Task: estimate the PBEsol result for interstitial O at the (10 -9 -1 7)/(5 -11 6 7) asymmetric grain boundary (22°) of hcp Ru (site at rank 85 of 136 in descending stability according to a machine-learned interatomic potential, solute atoms per area 0.84 nm⁻²) (remark: not checked against measurements).
Answer: ΔE_seg (reference: solute at its most stable site in bulk Ru, negative = favourable) -0.98 eV